crystal, symmetry, functional, ΔE_mix vs. C2/c Na3BS3 and C2/c Na3BSe3 [meV atom⁻¹]
BNa3S2Se, "C2/c, no. 15", DFT-PBEsol, 2.333